Q: What does GGA-PBEsol give for Cd5BeS3Se3 (P3m1)?
A: The hole effective mass m_h* harmonically averaged over directions is 0.311 m_0.